optB88-vdW predicts that monoclinic Fe4ZnGa (C2/m) (remark: doubtful: it includes the strain energy of another functional's geometry) has a formation energy per atom of -0.06 eV atom⁻¹.

r²SCAN gives a neutral scandium vacancy (11-fold site) in monoclinic Sc4N2Se3 (C2/m) (27 atoms per supercell) (remark: doubtful) a total spin moment per cell of 1.082 μB.

HSE12s gives the (10-10) facet of hexagonal Al5Si (P-62m) (slab thickness = 4.2 Å) (remark: doubtful: it includes the strain energy of another functional's geometry) a specific surface energy of 1.02 J m-2.

r²SCAN+D3(BJ) predicts that a 2D slab of trigonal ordered ZrSe0.5Te1.5 (P-3m1) (3-layer-thick film) has an electronic DOS in a window of about ±0.2 eV centered on the Fermi energy of 0.142 states/eV per atom.

r²SCAN+D3(BJ) predicts that a neutral oxygen vacancy (site 1 of 3) in triclinic BaSnNb2O8 (P-1) (pure-element reservoirs, 36-atom supercell) (remark: doubtful: it includes the strain energy of another functional's geometry) has a defect formation enthalpy ΔHf of 4.56 eV.

r²SCAN gives rhombohedral HgAsP (R3m) a single-crystal elastic constant C33 of 20.69 GPa, a single-crystal elastic constant C44 of 3.08 GPa and a Poisson's ratio (Voigt–Reuss–Hill average) of 0.266.

r²SCAN predicts that the (111) facet of cubic AuAg3In8 (Pm-3m) (slab thickness = 7.6 Å) has a specific surface energy of 0.58 J m-2.

GGA-PBEsol predicts that indium substituting for aluminum in tetragonal nickel aluminate (I41/amd) (on 1 of 8 sublattice sites) has a substitution energy E_sub of 4.38 eV.

MS-PBEl gives the (110) facet of tetragonal MgNbPt2 (P4/mmm) (slab thickness = 8.1 Å) an electronic DOS in a window of about ±0.2 eV centered on the Fermi energy of 0.755 states/eV per atom.

r²SCAN+D3(BJ) predicts that a 2D slab of monoclinic TaNi2S3 (P21/m) (2-layer-thick film) has a mean nearest-neighbour distance of 2.253 Å, a thickness d from the bottommost to the topmost atom of 8.935 Å and a mean interlayer distance of 5.783 Å.

TM predicts that orthorhombic Pd5Pt7Al4 (Amm2) has a 589 nm reflectivity of 60.46 %, a real part of the complex refractive index at 589 nm of 3.560, a real part of the complex refractive index at 193 nm of 1.691 and an extinction coefficient κ (λ = 193 nm) of 1.647.

GGA-PBEsol gives zinc substituting for nickel (site 3 of 3) in orthorhombic Mn2Ni5Ge (Pbam) (on 1 of 20 sublattice sites) an electronic DOS in a window of about ±0.4 eV centered on the Fermi energy of 0.639 states/eV per atom, a spin polarisation near the Fermi level of -23.33 %, a total spin moment per cell of 37.16 μB and a largest on-site spin moment of 3.308 μB.

GGA-PBEsol predicts that the (010) facet of monoclinic In6Ga2Bi (C2/m) (slab thickness = 4.7 Å) has a specific surface energy of 0.48 J m-2.

GGA-PBEsol predicts that the (11-20) facet of rhombohedral K5AuP2 (R-3m) (slab thickness = 8.3 Å) has an electron work function of 2.55 eV.

r²SCAN-L gives a neutral zinc-on-palladium antisite defect (site 2 of 2) in tetragonal ZrPd6Zn (P4/mmm) (pure-element reservoirs, 32-atom supercell) (remark: doubtful: it includes the strain energy of another functional's geometry) a defect formation enthalpy ΔHf of -0.47 eV.

MS-PBEl gives Ti3Co2Zn (P4/mmm) a theoretical bandgap energy of 0.00 eV.

r²SCAN predicts that the (100) facet of monoclinic WCr5 (C2/m) (slab thickness = 8.6 Å) has a mean nearest-neighbour distance of 2.386 Å, a distance between the top and bottom atomic planes of the slab of 7.043 Å and a shortest nearest-neighbor distance of 2.237 Å.

r²SCAN predicts that hexagonal HfMn2O3 (P-62c) has an electronic DOS in a window of about ±0.4 eV centered on the Fermi energy of 0.269 states/eV per atom, a spin polarisation near the Fermi level of -84.83 %, a largest on-site spin moment of 4.086 μB and a ΔE_mix vs. P-62m HfO and P-62m MnO of -146.0 meV/atom.

GGA-PBEsol gives tetragonal NiCu4 (I4/m) an electronic DOS in a window of about ±0.2 eV centered on the Fermi energy of 0.427 states/eV per atom.

HSE gives the (001) surface of Y2Pt6Al (C2/m) (18.0 Å film) an electron work function of 4.62 eV.

optB88-vdW gives a neutral copper vacancy (site 1 of 2) in tetragonal Cu3AlTe4 (I-42m) (32 atoms per supercell) an electronic DOS in a window of about ±0.4 eV centered on the Fermi energy of 0.607 states/eV per atom.

MACE-MPA-0 (machine-learned potential) predicts that the (110) facet of orthorhombic ordered AgCl0.5Br0.5 (Fmm2) (slab thickness = 8.1 Å) has a specific surface energy of 0.06 J m-2.

HSE gives the (100) facet of tetragonal LaTi2Rh2 (I4/mmm) (slab thickness = 8.5 Å) a theoretical bandgap energy of 0.00 eV.

HSE gives the (100) facet of orthorhombic GdPd2Si (Pnma) (slab thickness = 11.0 Å) a magnetic moment per atom of 1.84 μB per atom.

optB88-vdW gives cubic NbFe2 (Fd-3m) an electronic DOS in a window of about ±0.4 eV centered on the Fermi energy of 1.404 states/eV per atom, a spin polarisation near the Fermi level of -5.73 % and a largest on-site spin moment of 1.482 μB.

optPBE-vdW predicts that chromium substituting for aluminum in 413 MAX phase Ti4AlN3 (with 25% chromium) (remark: doubtful: the moment doesn't fit the electron count, so bands are partly filled on this k-mesh) has a total spin moment per cell of 2.847 μB and a largest on-site spin moment of 2.512 μB.

r²SCAN gives the (110) facet of monoclinic ordered FrBr0.4I0.6 (C2/m) (slab thickness = 10.1 Å) a valence band maximum below the vacuum level of 5.29 eV.

HSE predicts that orthorhombic CsLi2Sb (Pmmn) has a V/N of 31.8 Å^3/atom.

PET-MAD-S 1.6 (machine-learned potential) predicts that a neutral Cd vacancy in Cd2Hg3Te5 (Cm) (30-atom cell, from the pure elements) has a defect formation enthalpy ΔHf of 2.29 eV.

r²SCAN gives the (010) facet of monoclinic LaPd2Sn2 (C2/m) (slab thickness = 6.8 Å) a specific surface energy of 1.21 J m-2.

GGA-PBEsol gives tetragonal NiAg2Zn5 (I4/mmm) a lowest zone-center optical phonon frequency (negative if imaginary) of 72.13 1/cm.

TM predicts that monoclinic TaSn3S2Se6 (P2/m) (remark: doubtful: it includes the strain energy of another functional's geometry) has a formation energy per atom of -0.54 eV atom⁻¹.